First-principles data

HSE06 gives Sc2Te in I4/mmm (+1.5% biaxial strain in the (001) plane) a N(E) within ~0.2 eV of E_F of 0.804 states/eV per atom, a strain energy of 4.525 meV atom⁻¹ and a mean in-plane stress (negative in compression) of 1.997 GPa.
vdW-DF3-opt1 predicts that PdTa₂ in #69 has a N(E) within ~0.2 eV of E_F of 0.737 states/eV per atom and a mean Fermi speed of 4.730 10⁵ m/s.